First-principles data

Rh_1 on W(110)
functional: r2SCAN+rVV10
closest W separation at the diffusion saddle point (lowest-barrier hop): 2.39 Å
zTS − z_top(clean) for the lowest-barrier hop: 1.91 Å
net Bader charge at the saddle point of the lowest-energy hopping path: -0.59 e
magnitude of the Hirshfeld atomic spin population N↑ − N↓ of the adatom at the easiest hop's saddle point: 0.00 μ_B

Al(C2H5)3Cl* → Al(C2H5)3* + Cl* on the Al-terminated θ-CuAl2(001) surface
functional: r2SCAN+rVV10//rev-vdW-DF2
remark: this method puts whole depositions too far uphill
energy of reaction with all species adsorbed separately: -0.10 eV

amorphous HfO2 surface with an OH density of 6.7 nm⁻², reaction HfCp(OMe)3 → Hf(C5H5)(OMe)2* + OMe* (HfCp(OMe)3 = (cyclopentadienyl)trimethoxohafnium), cell footprint 1.19 nm²
functional: optB88-vdW//r2SCAN+rVV10
remark: r2SCAN+rVV10 missed its lab check on barriers; a lower path may exist; one patch of a glass that a learned potential made
reaction barrier from the adsorbed state: 1.34 eV
saddle-point energy relative to the isolated reactants: -1.32 eV

[Ta(C2H3O2)(OH)4(H2O)](aq) + C2H4O2 ⇌ [Ta(C2H3O2)2(OH)3](aq) + 2 H2O, ligand, in any protonation state: acetate
functional: PBE0-D3(BJ)/SMD//B3LYP-D4 with no outer waters
remark: not checked against measurements, and ωB97M-V/SMD's mean absolute error on binding constants is 8.1 log units
log K at 25 °C: -0.3

intermediate in the aqueous cleavage of the Si-N bond of Si(NH2)3-NHSiH3 (a cluster model of silicon nitride) by HCl, 3 further explicit waters, etchant at 1 mol/L, its parts already together, associative path; at this point: adduct
functional: ωB97M-V/SMD//B3LYP-D4
Wiberg bond index of the Si–N bond to the leaving group: 0.44
IAO charge on the central Si atom: 1.62 e
q_IAO(leaving N): -0.94 e
Si-Cl Wiberg bond order (new bond): 0.47

gas-phase dissociative ionization e⁻ + EtOH → OEt⁺ (rearranged) + H + 2 e⁻, parent molecule: ethanol
functional: PBE0-D3(BJ)//ωB97X-D3(BJ)
thermochemical threshold at 0 K: 10.57 eV

clean Ta(110), reaction aniline → NHPh* + H* (by N-H scission), 1.23 nm² periodic slab, gas held at 10 Pa
functional: transition-state theory on rev-vdW-DF2//r2SCAN+rVV10
remark: this method missed its lab check on sticking probabilities; with estimated vibrations
common logarithm of the forward reaction rate coefficient (per second, from the adsorbed state) at 250 °C: 7.7

the gas-phase dissociative ionization e⁻ + CClBrI → CClI⁺ + Br + 2 e⁻
functional: ωB97M-V//ωB97X-D3(BJ)
remark: not checked against measurements
thermochemical threshold at 0 K: 10.90 eV

reaction Si2H6* + Cl* → SiH3SiH2* + HCl* on the Cu(111) surface
functional: harmonic transition-state theory on RPBE//rev-vdW-DF2
log10 of the reverse rate constant in s⁻¹ at 300 °C, per site at unit coverages: 8.4

anatase-type TiO2 with Ti-site co-doping by 1 Al and 1 Sb per 8 formula units, lowest-energy arrangement identified, zero stress, space group P-42m, ideal anatase cell setting with a ≤ b
functional: PBEsol
remark: not checked against measurements
cell length a: 3.763 Å
cell parameter along the b axis: 3.763 Å
c lattice parameter: 9.671 Å
volume per formula unit: 34.24 Å³

O vacancy in amorphous In–Ga–O with a cation ratio In:Ga of 1:5
functional: HSE06 (relaxed in HSE06)
remark: a learned potential made the glass; probably too shallow; leaves out levels buried in the valence band
standard deviation among sites of the filled Kohn-Sham defect level, charge state 0: 0.38 eV

the reactant complex of the gas-phase reaction HfCpCl3 + Si(OH)(CH3)(OSiH3)2 → Hf(OSi(CH3)(OSiH3)2)CpCl2 + HCl, singlet; second reactant: a molecular model of a silanol beside a methyl; surface modeled: a low-k organosilicate
functional: PW6B95-D3(BJ)//ωB97X-D3(BJ)
remark: not checked against measurements
H_rel (298 K, separated reactants as zero): -67.4 kJ/mol